## hexagonal La₂O₃, O vacancy neighboring La-site Ge, charge -1, on the O site with 4 La at 2.37 to 2.45 Å
DFT (r2SCAN) results
remark: such values missed their lab check, which had only other elements
La 3d EB(defective) − EB(pristine) in the initial-state picture for an atom 5.2 Å from the defect centre: -0.24 eV
La 3d EB(defective) − EB(pristine) in the initial-state picture for an atom 5.4 Å from the defect centre: -0.40 eV

## ordered Hf₀.₅Zr₀.₅O₂ [P1̄], Hf-site Rh, an ordered alloy, in the growth that favours it most, with chemical potentials relative to the elements of -0.32 eV for Rh and -8.85 eV for Hf
r2SCAN with HSE06 band edges results
remark: an unsure finite-size correction; not checked against measurements
defect formation energy at the valence band maximum (q = -5): 21.84 eV

## Al3Hf [I4/mmm], jump of one host Hf atom into a neighboring Hf vacancy, 3.92 Å jump with fractional vector 0, -1, 0, D022 structure
r2SCAN + a wind-force scattering model results
remark: this method missed its lab check; may depend on the cell's size; another atom leaves its site on the way; its sign is often wrong in transition metals
electron-wind coefficient K = Z*_wind ρ for current along the jump (negative for a push along the electron flow): -337 μΩ cm

## Al [Fm3̄m], random distribution of Ge on the Al sublattice, 5.8 per 100 lattice sites
r2SCAN on PBEsol geometries results
g(EF), electronic density of states per atom at the Fermi level: 0.38 states/(eV atom)

## O vacancy defect near the interface of an amorphous SiO₂ film with a β-Ga₂O₃(010) substrate, 4.3 Å into the amorphous SiO2 from interface 1, at a site bonded to 2 Si
hybrid DFT (HSE06) results
remark: one site in one model; shallow levels aren't counted; a nearby site is lower; a lower state of another sort isn't counted
preferred charge state for Fermi level at VBM (β-Ga₂O₃): 2 e
equilibrium charge state for EF at EC of β-Ga₂O₃: 0.00 e

## am-Ga₂O₃, O atom (bonded to 3 Ga; 3.89 Å from the defect) at an O vacancy (charge 0; the missing O was bonded to 3 Ga; nearest metals Ga at 1.4 Å, Ga at 1.8 Å, Ga at 2.2 Å, Ga at 2.8 Å and Ga at 3.0 Å)
LAK on r2SCAN geometries results
remark: such values missed their lab check; a learned potential made the glass
¹⁷O quadrupole coupling constant (C_Q): 4.81 MHz

## MgO [Fm-3m], Ti on Mg's site next to interstitial H, charge +1, atom: O with 1 Ti at 2.10 Å and 5 Mg at 2.13 to 2.21 Å, 2.1 Å from the defect
PBEsol ΔSCF on r2SCAN geometries results
remark: such values missed their lab check
O 1s core-level shift relative to the perfect crystal: 0.60 eV

## α-cristobalite SiO₂(101) with a single-silanol density of 4.9 nm⁻², band of the antisymmetric C-H stretch of CH3 bonded to C (4 modes per cell) at the reacting site after the step O-H* + Hf(MeCp)2Me(OMe) → O-Hf(MeCp)2Me* + MeOH, 1.6 nm² cell
rev-vdW-DF2 results
remark: not checked against measurements; the product may have lower forms
absolute IR intensity A per cell (E-field perpendicular to the surface): 8.3 km/mol

## ordered GeSe₀.₇₅S₀.₂₅ [P1̄], Ru interstitial, an ordered alloy
r2SCAN+rVV10 results
remark: this charge state isn't settled
Bader charge of the Ru atom in charge state 0: -0.04 e

## ferroelectric LiNbO₃, O-site Se
r2SCAN with HSE06 band edges results
remark: the host's gap is unsure
E(+4/+2) - E_VBM: 2.36 eV
E_CBM - E(+4/+2): 2.67 eV
E(+2/0) - E_VBM: 2.85 eV
E_CBM - E(+2/0): 2.18 eV

## tantalum- and nitrogen-doped tetragonal Hf₀.₅Zr₀.₅O₂ (space group P42/nmc) with Ta on 12.5% of the cation sites and N on 6.25% of the anion sites, stress-free, one quasi-random Hf14Zr14Ta4O60N4 cell
HSE06 on r2SCAN+rVV10 geometries results
remark: not checked against measurements
calculated electronic band gap (counting any defect levels): 4.78 eV

## extra Ge atom in porous OSG (SiCOH) with CH3:Si = 2:3, charge 0, mean over cells' lowest sites
DFT (r2SCAN) results
remark: this method missed its lab check; the glass is a bond-switching model
distance from Ge to its nearest neighbor: 1.55 Å

## P diffusion along the Σ3(112)[11̄0] symmetric tilt GB in fcc Rh
RPBE results
remark: the same calculation in r2SCAN missed its lab check
relative energy of substitutional P, referenced to the most stable P state there: 0.70 eV
energy of the P–vacancy pair on the Rh lattice sites above the P ground-state configuration there: 1.59 eV
energy difference between the P interstitial or interstitialcy and the most stable state of P there: 0.00 eV

## bare 2×1-reconstructed diamond(100) with symmetric dimers, etch step CF4(g) → CF3 (on 1 C) + F (on 1 C) (CF4 breaking its C-F bond), 1.01 nm² cell
r2SCAN+rVV10 results
remark: r2SCAN+rVV10's magnetism here may be an artefact
fluorine–carbon separation in the transition state for the bond that breaks: 1.86 Å
lower bound on the wavenumber of the unstable (imaginary) mode at the TS: 704 cm^-1

## Si(100)-(2×1):Cl with one Cl on each dimer atom, etch step (*Si)GeCl3 + *Si-Cl → *Si-*Si + GeCl4(g), where the two that stay were already bonded before the step (GeCl4 leaving, with a neighbour's Cl; once the site has reacted with 2 Cl2; Ge in place of the reacting Si atom), 1.18 nm² cell
HSE06-D3(BJ)//r2SCAN+rVV10 results
remark: r2SCAN+rVV10 missed its lab check on barriers; includes the strain of a crowded layer
reverse activation barrier relative to the adsorbed products: 0.53 eV

## amorphous ternary oxide containing indium and zinc in a mole ratio of 1 to 1, O atom (neighbours Zn at 2.04 Å (which has 4 O), Zn at 2.05 Å (4 O), Zn at 2.07 Å (4 O), In at 2.07 Å (4 O); 2.31 Å from the defect) at an O vacancy (charge +2; the missing O was bonded to 2 In and 2 Zn; nearest metals In at 2.1 Å, In at 2.2 Å, Zn at 2.4 Å, Zn at 2.7 Å and Zn at 3.3 Å), 1 eV broadening, energy scale calibrated to ZnO's measured peak
r2SCAN with half a core hole results
remark: such values missed their lab check; a learned potential made the glass
O K-edge absorption onset at a cross section of 0.25 Mb: 530.66 eV
O K-edge XAS centroid (528–548 eV): 538.46 eV
position of the 1st of 3 absorption peaks at the O K edge: 536.1 eV
position of the 2nd of 3 oxygen K-edge absorption peaks: 538.7 eV
energy of the 3rd of 3 peaks in the O K-edge XAS spectrum: 543.7 eV

## F on N's site in a stack of monoclinic HfO2(010) between TiN(001) electrodes with 7.5 more O per nm², in the electrode's outer plane at interface 1, at a site bonded to 5 Ti, 9.4×10¹³ per cm²
DFT (PBEsol) results
remark: one site in one model; includes a wider rearrangement of the stack; only its sign was checked against measurements
change in n-type Schottky barrier height, ΔSBH_n (positive with rising EWF): 0.05 eV

## monoclinic HfO₂, Hf-site Zr neighboring O-site S, charge +1, spin 1/2, on the O site with 3 Hf at a mean 2.08 Å, about C1 symmetry, nucleus: O with 3 Hf at 2.16 to 2.27 Å and 1 Zr at 2.23 Å, 2.82 Å from the atom with the most spin
hybrid DFT (HSE06) results
remark: this charge is never the stable one
Np↑ − Np↓ in the atom's PAW sphere: 0.038 electrons

## NiHCl(a) + H(a) → NiCl(a) + H₂(a) on Ni₂Al₃(101̄1) (Al-terminated)
harmonic transition-state theory on optB88-vdW//rev-vdW-DF2 results
remark: the same calculation in rev-vdW-DF2 missed its lab check on barriers; the saddle is only one stage's, and another may be higher; DFT didn't follow the whole path
common logarithm of the rate constant of the forward reaction in s⁻¹ per site, at 200 °C and unit coverages: 4.1
common logarithm of the rate constant of the forward reaction in s⁻¹ per site, at 300 °C and unit coverages: 5.8
common logarithm of the rate constant of the forward reaction in s⁻¹ per site, at 400 °C and unit coverages: 7.0
lg(k_rev/s⁻¹) at 300 °C, site-normalised, unit coverages: 9.4

## zinc-blende ZnSe [F4̄3m], Se-site P, charge -1, atom: Zn with 1 P at 2.28 Å and 3 Se at 2.50 Å, 2.3 Å from the defect
DFT (r2SCAN) results
QTAIM atomic charge of Zn in the ground state: 0.73 e
Bader charge difference Δq of Zn (defective minus pristine crystal): -0.07 e

## AlN [P6₃mc], primary knock-on aluminum atom, wurtzite structure, bonded to 4 N, 192-atom cell at 0 K, kicked along [-0.73 1 -0.27 -0.28], 43° from pointing at a bonded neighbour, on a line that passes 1.0 Å from the N atom 3.5 Å ahead
r2SCAN molecular dynamics results
greatest distance of the primary recoil atom from its original site for an initial kinetic energy of 88.7 eV: 4.08 Å

## gaseous Mo(SiH3O)(acac)2(OH), acac: acetylacetonate
PW6B95-D3(BJ)//ωB97X-D3(BJ) results
remark: the singlet is spin-contaminated, so the true gap may be twice this
singlet–triplet splitting E(S) − E(T): 31.0 kJ mol⁻¹

## reaction Rh(acac)2* → Rh(acac)* + acac* on Al/Rh-terminated RhAl(110), acac: acetylacetonate
harmonic transition-state theory on rev-vdW-DF2 results
remark: this method missed its lab check on barriers; the barrier may be too low, as DFT didn't follow the whole path; the barrier may be far too high, as the path may not begin at the reactant's lowest pose
log10 of the forward rate constant in s⁻¹ at 200 °C: 4.7
log10 of the forward rate constant in s⁻¹ at 300 °C: 6.6
log10 of the forward rate constant in s⁻¹ at 400 °C: 8.0
lg(k_rev/s⁻¹) at 300 °C, site-normalised, unit coverages: 1.7

## germanium-doped cubic BN (space group F-43m), 1.56% N-site substitution, 1.3×10²¹ cm⁻³, periodic array of neutral dopants, at the undoped r2SCAN lattice, site symmetry 3m, no spin-orbit coupling
LAK on r2SCAN geometries results
remark: not checked against measurements; another form is close in energy, and other methods may prefer it; other states lie between the host-like edges
calculated Δ(EC − EV) on doping for the host-like band edges: 0.175 eV

## transition state of the gas-phase ligand exchange Pt(acac)2 + SiH2Cl2 → PtH(acac) + SiHCl2OC(CH3)(CHC(CH3)(O)), singlet path; acac: acetylacetonate
ωB97X-D3(BJ) results
modulus of the imaginary frequency ω‡: 154 cm^-1
bond length d_Pt–Si of the additional bond between the two reacting species: 2.90 Å
Mayer bond order of the extra platinum–silicon bond connecting the two reactant fragments: 0.17
Hirshfeld charge of the first reactant fragment: 0.07 e

## bare (111)B face of GaAs reconstructed with 2×2 periodicity, reaction H2O(g) → OH* + H* (dissociative adsorption) at two atoms of one trimer (bare As and bare As), 1.66 nm² cell
RPBE//r2SCAN+rVV10 results
remark: not checked against measurements
adsorption energy before reaction (negative if bound): 0.07 eV

## a shorted capacitor of polar (Pca21) Hf0.5Zr0.5O2 (001) between Ti-ended TiN(111) electrodes, 8 cation planes thick, ordered alloy, rock-salt TiN strained to fit the film, abrupt single-domain model, polarization counted from cubic fluorite, with Nb in place of the metal of the electrode's first plane at its top interface, polarized away from the top interface
RPBE on r2SCAN+rVV10 geometries results
remark: the same calculation in HSE06 missed its lab check; the film became distorted at an interface
Φn (P pointing away from the interface): 0.88 eV
EC − EF at the interface that the polarisation points towards: 0.34 eV
hole injection barrier at the electrode from which the polarization points away: 3.24 eV
Φp (P pointing toward the interface): 3.79 eV

## bare (100)-oriented TiN surface, one impact of a neutral 15 eV Ar atom, incident along the normal, aimed at a point 0.1 Å from the middle of the widest gap between the top atoms, on a line that passes 1.40 Å from N at the top and 1.58 Å from N at the top, slab at 0 K
r2SCAN molecular dynamics results
remark: one trajectory, not a mean
final KE of the retained atoms (t = 209 fs): 4.23 eV
change in potential energy ΔU at the end of the trajectory, t = 209 fs: 4.45 eV
energy transferred to the surrounding solid, modelled by damping, over the full 209 fs trajectory: 2.20 eV

## a single Re adatom on Ag(111)
r2SCAN+rVV10 results
d_min(adatom–Ag) at the saddle point of the lowest-energy hopping path: 2.66 Å
vertical distance above the clean surface's outermost atom at the saddle of the minimum-barrier hop: 2.04 Å
Bader charge at the saddle point for the most favorable hop: 0.21 e
magnitude of the adatom's Hirshfeld spin moment at the transition state of the lowest-barrier hop: 4.44 μB

## a-InGaZnO (In:Ga:Zn = 5:1:3), In atom (bonded to 6 O at 2.12 to 2.36 Å), defect-free, quenched sample 5
HSE06 on r2SCAN geometries results
remark: such values missed their lab check, which had only other elements; a learned potential made the glass
¹¹⁵In quadrupolar coupling constant C_Q: 120 MHz

## zinc-blende AlSb, Al-site K
DD-RSH-CAM results
remark: not converged with the cell's size; spin-orbit coupling matters here, and is left out
E(0/-1) - E_VBM: 0.57 eV
E_CBM - E(0/-1): 1.22 eV

## aqueous [Hf(C2O4)3(H2O)2]²⁻, square antiprismatic, singlet, ligand bound by 6 carboxyl O; ligand, in any protonation state: oxalate
B3LYP-D4/C-PCM with no outer waters results
Hf–O(carboxy) bond length, shortest: 2.177 Å
length of the longest hafnium–carboxyl oxygen bond: 2.207 Å
minimum Hf–O(H2O) bond distance: 2.305 Å
longest Hf–OH2 bond length: 2.318 Å